{"formula": "MgSnSeTe", "sg": "No. 186", "case": "keeping the CdSnSeTe lattice", "xc": "hybrid DFT (HSE06)", "calculated lowest direct band-gap energy E_dir [eV]": 1.718, "hole effective mass (harmonic mean over directions) [m0]": 0.440}